Calculated properties

Formula & Space group & Case & Theory & Remark & Result \\
\hline
Ti$_2$AlC MAX phase & P6$_3$/mmc & uniaxial [1$\bar{1}$00] strain of -3% & DFT-HSE06 & - & mean atomic volume 13.4 Å^3/atom \\
Nb$_4$Mn$_4$Ni$_4$Tl$_3$Ga & P$\bar{4}$3m & constrained to the Nb$_4$Mn$_4$Ni$_4$Al$_3$Ga lattice & DFT-HSE06 & - & average DOS within approximately ±0.4 eV of the Fermi level 0.529 states/eV per atom \\
Zr$_5$Ni$_3$ intermetallic & P4/mmm & - & EAM (force field) & - & Hill-averaged shear modulus G$_H$ 46.19 GPa; modulus of elasticity (Hill average) 122.6 GPa; elastic stiffness constant C$_{11}$ 152.5 GPa; elastic stiffness constant C$_{12}$ 91.45 GPa; elastic stiffness constant C$_{13}$ 105.3 GPa; elastic stiffness constant C$_{33}$ 158.9 GPa \\
AcAgTeO$_6$ & P312 & - & mBEEF & doubtful: a missing or small moment may come from starting with too little spin, or none & theoretical bandgap 0.00 eV \\
MgBeSnPbP$_4$ & Aem2 & - & PET-OMAD-S+D3(BJ) (machine-learned potential) & - & mean atomic volume 21.8 Å^3/atom \\
Ag2PbSiSe2Te2 & C2 & - & DFT-r2SCAN & - & effective mass of electrons 0.43 m₀ \\
VSb3Se8 & R-3m & - & PBEsol+DMFT & - & largest long-lived d-shell local moment in the paramagnetic state 1.717 μB; instantaneous d-shell moment (maximum over sites) 2.348 μB \\
ordered Mo$_{0.5}$W$_{2.5}$Ta & Pm & - & MACE-MPA-0 (machine-learned potential) & - & K$_0$ 332 GPa \\